{"compound": "Ge(111) with a BAs(111)B overlayer", "method": "r²SCAN+rVV10", "ideal work of separation [J/m²]": 1.84, "shortest distance across the interface [Å]": 2.02, "dipole-induced potential shift at the interface [eV]": -0.118}
{"compound": "AlSb(110) with a BaH2(001) overlayer", "method": "r²SCAN+rVV10", "ideal work of separation [J/m²]": 0.822, "shortest distance across the interface [Å]": 1.64, "dipole-induced potential shift at the interface [eV]": -2.24}
{"compound": "La2O2Se(01-11) with a Ba3Nb2O8(01-12) overlayer", "method": "r²SCAN+rVV10", "ideal work of separation [J/m²]": 0.719, "shortest distance across the interface [Å]": 2.38, "dipole-induced potential shift at the interface [eV]": -0.856}
{"compound": "Ru(0001) with a La2BiO2(103) overlayer", "method": "r²SCAN+rVV10", "ideal work of separation [J/m²]": 2.12, "shortest distance across the interface [Å]": 2.15, "Φ(La2BiO2) − Φ(Ru) [eV]": -1.67}
{"compound": "ZnSiN2(100) with a Ca2Sn(101) overlayer", "method": "r²SCAN+rVV10", "ideal work of separation [J/m²]": 2.00, "shortest distance across the interface [Å]": 2.30, "dipole-induced potential shift at the interface [eV]": -1.47}
{"compound": "Pm-3m TmMg(110) on P42/mnm TiO2(110)", "method": "r²SCAN+rVV10", "remark": "this method failed a lab check: work of separation", "ideal work of separation [J/m²]": 3.01}
{"compound": "Pbam Ca2SnO4(010) on Fd-3m CoAl2O4(111)", "method": "r²SCAN+rVV10", "ideal work of separation [J/m²]": 1.82, "shortest distance across the interface [Å]": 1.82, "dipole-induced potential shift at the interface [eV]": -1.69}
{"compound": "Ba5Ta4O15(0001) with a NiB(010) overlayer", "method": "r²SCAN+rVV10", "remark": "this method failed a lab check: work of separation", "ideal work of separation [J/m²]": 0.479}